SRO (SrRuO3) [P2_1/m, no. 11], (100) facet, O-terminated, with Sr beneath / r2SCAN meta-GGA / surface energy 1.03 J m-2
Ir3 La2 Mn1 [R-3m, no. 166], (0001) facet, La-terminated, with 3 Ir beneath / r2SCAN meta-GGA / workfunction 1.84 eV